DFT results

| formula | space group | system | method | remark | result | observed |
|---|---|---|---|---|---|---|
| RuCoPtNi | Pmmm | - | WC | - | total magnetic moment per atom 0.73 μ_B/atom | - |
| HfZrSnS₆ | P3m1, No. 156 | - | PBE+D3(BJ) | - | crystallographic density D_x 4.880 g/cm^3; mean NN distance 2.557 Å; unit-cell edge length a 3.633 Å; unit cell dimension c 17.29 Å; ⟨d⟩ from the S site to its 3 NNs 2.557 Å | - |
| Sb₃Al₄P₄As₃ | R3m, No. 160 | - | r2SCAN+D3(BJ) | - | ΔH_f -0.21 eV per atom | - |
| HfSnTe4 | P2/m | - | rev-vdW-DF2 | - | average volume per atom 31.8 A^3/atom | - |
| TiBr₂ (titanium dibromide) | - | two-dimensional crystal, keeping the ZrBr₂ lattice | DFT-LDA | - | valence band maximum below the vacuum level 4.50 eV | - |
| Al2Ga2P3As | Pm | - | DFT (PBE) | - | ΔH_f -0.48 eV per atom | - |
| InAl₃O₆ | Cm, No. 8 | - | vdW-DF | - | electron band mass 0.36 m0 | - |
| 2H-silver | - | - | DFT (PBE) | - | DOS within ~0.2 eV of E_F 0.288 states/eV per atom | - |
| Mg₃Se₂Te | P3m1, No. 156 | - | DFT (PBEsol) | - | average volume per atom 28.4 A^3/atom | - |
| Si2GeSn | P3m1 | - | r2SCAN meta-GGA | - | unit-cell edge length a 4.074 Å; unit cell dimension c 13.46 Å; crystallographic density D_x 4.250 g/cm^3; mean NN distance 2.469 Å; d_min(Ge–first shell) 2.444 Å; d_max from Ge to its first coordination shell 2.562 Å | - |
| Ba₂SnTiO₆ | Pmm2, No. 25 | - | DFT (PBE) | - | minimum optical phonon frequency ω_min at the Γ point (imaginary modes negative) -228.2 cm^-1 | - |
| Al₂B₂N₃P | Pmm2, No. 25 | - | r2SCAN meta-GGA | - | calculated band gap 1.49 eV | - |
| TiNiSi | F-43m | - | PET-OMat-S (machine-learned potential) | - | Voigt–Reuss–Hill shear modulus 90.04 GPa; modulus of elasticity (Hill average) 222.2 GPa; elastic stiffness constant C11 256.4 GPa; elastic stiffness constant C12 80.35 GPa; elastic stiffness constant C44 91.41 GPa; ν_VRH 0.234 | - |
| Ba3NP | Pm-3m | - | MACE-MPA-0 (machine-learned potential) | - | minimum optical phonon frequency ω_min at the Γ point (imaginary modes negative) -60.06 cm^-1 | - |
| Na₂TaNbO₆ | P4/m, No. 83 | - | DFT (PBE) | - | bulk modulus K 135 GPa | - |
| Sc₄GaN₅ | R3̄m, No. 166 | - | PET-MAD-S 1.6 (machine-learned potential) | - | bulk modulus K 212 GPa | - |
| Be3CdO4 | Pm | - | DFT (PBEsol) | - | static dielectric constant 9.3 | - |
| AgNaF2 | R-3m | - | PBE+D3 | doubtful | minimum optical phonon frequency ω_min at the Γ point (imaginary modes negative) 80.72 cm^-1 | - |
| InVCSn | P3m1, No. 156 | under 1 GPa | DFT (PBE) | - | total magnetic moment per atom 0.13 μ_B/atom | - |
| Zn₂AsH | P4/mmm, No. 123 | - | PET-OMAD-S (machine-learned potential) | - | bulk modulus K 84 GPa | - |
| stannite-type copper manganese tin sulfide | - | uniaxial strain ε = +1.5% along [100] | DFT (PBE) | - | calculated band gap 0.00 eV | unstrained Cu2MnSnS4 (stannite, I-42m): band gap = 1.59 eV (direct) |
| CoNi₂Si₆ | Immm, No. 71 | -0.5% (001) biaxial strain | DFT (PBEsol) | - | average volume per atom 12.6 A^3/atom | - |
| Sr2FeI6 | Fm-3m | - | DFT-LDA | - | ΔH_f -1.31 eV per atom | - |
| HfZr₂O₆ | C2, No. 5 | uniaxial strain ε = -2.4% along [100] | DFT (PBEsol) | - | average volume per atom 24.7 A^3/atom | - |